indium gallium oxide (amorphous, 1 In per 2 Ga), Ga atom (bonded to 4 O at 1.79 to 1.92 Å), defect-free, melt-quenched sample 4 by HSE06 on r²SCAN geometries (remark: such values missed their lab check; a learned potential made the glass) → ⁷¹Ga quadrupole coupling C_Q (eQV_zz/h) -25.2 MHz
reaction Ru(CH2CHCHCH2)(PhEt)* + O* → Ru(PhEt)* + CH2CHCHCH2O* on Ru(0001), PhEt: ethylbenzene by RPBE//rev-vdW-DF2 (remark: a bond is so stretched that an adsorbate may be little more than its pieces; the barrier may be far too high, as the path may not begin at the reactant's lowest pose; only an estimate, as no saddle converged) → ETS − EIS, with the reactants adsorbed separately as the initial state 2.47 eV
otherwise clean GaAs(110), reaction Ga(C2H5)2* → GaC2H5* + H* + C2H4(g) (β-hydride elimination; the group's β H atom goes to a surface Ga atom that is three or more bonds from its site) at two bonded surface atoms (Ga-H and As-Ga(C2H5)2), 1.35 nm² cell by transition-state theory on rev-vdW-DF2//r²SCAN+rVV10 (remark: not checked against measurements; the products lie above the transition state) → log10 of the rate constant in s⁻¹ at 400 °C 4.3, log10 of the rate constant in s⁻¹ at 550 °C 5.8, log10 of the rate constant in s⁻¹ at 700 °C 6.9
individual Sb atom on the (211) surface of W by RPBE (remark: not checked against measurements) → energy change on adsorbing an isolated atom on the surface (negative if bound) -4.506 eV